First-principles data

Nb2ScB6(10-10) slab (P6/mmm, hexagonal), film thickness 18.6 Å; DFT (LDA); electron work function: 5.11 eV
Ba2CuGeSi2 (Fmmm), neutral Ba vacancy (next to 2 Cu, 2 Ge and 8 Si), 24-atom cell; DFT-r2SCAN; N(E) within ~0.4 eV of EF: 0.390 states/eV per atom
TaMo2S3Se3 (Cm), sheet, 2 layers; DFT (LDA) (remark: doubtful); electron work function: 5.81 eV
HgCd2Te3 (Cc, monoclinic), Al_Hg defect, 1/6 substitution; DFT-HSE06 (remark: doubtful); substitutional energy: 0.40 eV